First-principles data

- MgAsP [No. 21], (2,2) superlattice: HSE06 mean interatomic distance between phosphorus and its 4 nearest neighbouring atoms 2.434 angstrom